Computed values

Ge9Si [R3m], neutral Ge vacancy (site 5 of 9), 30-atom cell | DFT (PBEsol) | mean outward shift of the defect site's first shell of neighbours -0.420 Å | largest shift of a host atom 0.441 Å
trigonal LiAgCl2 [P3m1], neutral lithium-site vacancy, simulation box of 36 atoms | DFT (PBE) | mean outward shift of the defect site's first shell of neighbours 0.222 Å | largest shift of a host atom 0.234 Å
tetragonal perovskite BaTiO3, neutral barium-site vacancy, simulation box of 30 atoms | DFT (PBE) | mean outward shift of the defect site's first shell of neighbours 0.045 Å | largest shift of a host atom 0.106 Å
monoclinic Ba2H6CoO6 [P2_1/c], neutral hydrogen-site vacancy (site 3 of 3), simulation box of 30 atoms | DFT (PBE) | mean outward shift of the defect site's first shell of neighbours 0.177 Å | largest shift of a host atom 0.515 Å
tetragonal MgMnGe [P4/nmm], neutral germanium-on-manganese antisite, simulation box of 24 atoms | DFT (PBE) | mean outward shift of the defect site's first shell of neighbours 0.050 Å | largest shift of a host atom 0.218 Å
rhombohedral RbLuSe2 [R-3m], neutral lutetium-site vacancy, simulation box of 28 atoms | DFT (PBE) | mean outward shift of the defect site's first shell of neighbours 0.141 Å | largest shift of a host atom 0.165 Å
HfTaC2 [R-3m], neutral Ta vacancy, 32-atom cell | DFT (r2SCAN) | mean outward shift of the defect site's first shell of neighbours 0.069 Å | largest shift of a host atom 0.075 Å
Ga2TeS [P-6m2], neutral Te-on-S antisite, under +1.5% of biaxial strain in the (0001) plane (on the ordered crystal's own axes), 32-atom cell | PBE+D3(BJ) | mean outward shift of the defect site's first shell of neighbours 0.114 Å | largest shift of a host atom 0.116 Å
inverse spinel MgGa2O4 [Imma], neutral gallium-on-magnesium antisite, simulation box of 28 atoms | DFT (r2SCAN) | mean outward shift of the defect site's first shell of neighbours -0.055 Å | largest shift of a host atom 0.063 Å
monoclinic ordered Mg0.875Zn0.125O [P2/m], neutral magnesium-site vacancy (site 2 of 5), simulation box of 32 atoms | DFT (PBE) | mean outward shift of the defect site's first shell of neighbours 0.120 Å | largest shift of a host atom 0.149 Å
monoclinic ordered SiTe0.5S1.5 [C2], neutral sulfur-on-tellurium antisite, simulation box of 36 atoms | DFT (PBE) | mean outward shift of the defect site's first shell of neighbours -0.150 Å | largest shift of a host atom 0.232 Å
trigonal ordered WS0.25Se1.75 [P3m1], neutral tungsten-site vacancy (site 2 of 4), simulation box of 36 atoms | PBE+D3(BJ) | mean outward shift of the defect site's first shell of neighbours -0.061 Å | largest shift of a host atom 0.063 Å